Calculated properties

orthorhombic Pd2GaSb [#31]; DFT-LDA; mass density 9.88 g/cm^3; electronic DOS g(EF) 0.26 per eV per atom